compound	symmetry	case	method	density of electronic states g(E) within roughly 0.4 eV on either side of the Fermi level [states/eV per atom]
BaPt4In6	I-42m	-	r²SCAN+D3(BJ)-ATM	0.336
orthorhombic Sr5In3	Fmmm, No. 69	La at the Sr position (8-fold site), substitution level 1/20	HISS	0.758
trigonal Hf3Ta2S3Se7	P3m1, No. 156	F at the S position (site 2 of 3), substitution level 1/9	rVV10	0.395
Zr2Ti3Si4	P21/c	In substituting for Si (next to 1 Si, 5 Ti and 3 Zr), 1 in 16	vdW-DF-C09	0.657